{"compound": "the gas-phase dissociative electron attachment e⁻ + BH(PH3) → B(PH3)⁻ + H", "method": "ωB97M-V//ωB97X-D3(BJ)", "remark": "not checked against measurements", "thermochemical threshold at 0 K [eV]": 3.17}
{"compound": "SiI4 adsorbed on amorphous HfO2 with 6.7 OH per nm²", "system": "coverage 0.84 per nm², intact", "method": "RPBE-D3//r2SCAN+rVV10", "remark": "not checked against measurements; one small patch, and a learned potential made the glass; at best metastable, as a reacted form is lower in r2SCAN+rVV10", "adsorption energy, defined as E(adsorbate/surface) − E(surface) − E(free adsorbate) [eV]": -1.09}
{"compound": "amorphous SiO2 with 4.1 OH per nm²", "system": "band of the O-H stretch of hydrogen-bonded OH bonded to Si (the 2nd highest in wavenumber of 3 such; one mode per cell) at the reacting site before the step O-H* + O-Hf(C5H5)(NMe2)2* → (O)2Hf(C5H5)(NMe2)* + HNMe2 (earlier: HfCp(NMe2)3 binds at O-H and loses NMe2 as HNMe2), 1.5 nm² cell", "method": "PBEsol", "remark": "not checked against measurements; one small patch, and a learned potential made the glass", "IR intensity per cell with the field normal to the surface [km/mol]": 4.8}
{"compound": "beta1-NiZn", "space_group": "P4/mmm", "method": "r2SCAN + Boltzmann transport", "remark": "this method missed its lab check", "a-axis electron mean free path at 295 K, ρλ/ρ_ph [nm]": 27.7, "c-axis electron mean free path at 295 K, ρλ/ρ_ph [nm]": 25.3, "λ_e along a (current-weighted, T = 295 K) [nm]": 29.2, "current-weighted electron MFP along c at 295 K [nm]": 27.7}
{"compound": "HexSH adsorbed on amorphous Si3N4 with 4.3 NH2 and 4.3 NH per nm²", "system": "coverage 0.86 per nm², intact", "method": "r2SCAN+rVV10", "remark": "one small patch, and a learned potential made the glass; the surface is metastable, as it has a lower form", "closest H···N hydrogen-bonding contact, adsorbate S-H as donor [Å]": 2.12, "largest adsorption-induced change in S-H bond length [Å]": 0.019}
{"compound": "3C-silicon carbide", "system": "V_Si defect, 3C polytype, charge +1, spin 1/2, about C2v symmetry, nucleus: Si with 4 C at 1.85 to 1.90 Å, 1.85 Å from the atom with the most spin, mean of 6 alike", "method": "r2SCAN on HSE06 geometries", "remark": "a lower, rearranged state exists; the state is in doubt; may be spin-contaminated; the isotropic part lacks core polarization", "²⁹Si isotropic hyperfine coupling constant [MHz]": 29.8, "²⁹Si dipolar hyperfine coupling T (A∥ = a_iso + 2T) [MHz]": 0.90}
{"compound": "disilazane adsorbed on hydroxylated α-Al2O3(0001), with 15.3 bridging OH per nm²", "system": "coverage 0.73 per nm², intact", "method": "r2SCAN+rVV10", "closest H···O hydrogen-bonding contact, adsorbate N-H as donor [Å]": 2.02, "largest adsorption-induced change in N-H bond length [Å]": 0.010}
{"compound": "tetragonal (P42/nmc) ZrO2:Sr with Sr at a cation-site fraction of 6.25% and compensating V_O at an O-site fraction of 3.12%", "system": "clamped to the polar phase's (111) plane at +2% biaxial strain, in its own lowest orientation, one quasi-random Zr30Sr2O62 cell", "method": "r2SCAN+rVV10", "remark": "this method missed its lab check; the tetragonal cell is distorted, and is tetragonal only on average; linear only in small fields", "orientationally averaged static dielectric constant, clamped cell": 55.5, "static permittivity normal to the film at fixed strain, with its fourfold axis at about 55° to the film's normal": 26.7, "smallest principal static relative permittivity, strain-clamped": 22.5, "intermediate principal low-frequency dielectric constant at constant strain, ionic plus electronic": 43.4, "highest principal component of the static clamped-strain permittivity": 100.4}